Simulation summary

We ran PBEsol ΔSCF on r²SCAN+rVV10 geometries on an O atom (in C5H7O2; bonded to C, and to Zr of the surface) of reacted acetylacetone (enol) (split into C5H7O2 (on Zr) and H (on O)) on hydroxylated m-ZrO$_{2}$($\bar{1}$11) at a bridging OH coverage of 4.5 nm⁻² (surface coverage 0.75 nm⁻²) (remark: its lab check passed, but had no case like this; other products may be lower) and found that its O 1s binding energy (referenced to the vacuum level of the adsorbate-free surface, calibrated to one measured line) is 536.30 eV and its O 1s binding energy shift relative to the substrate peak is 1.47 eV.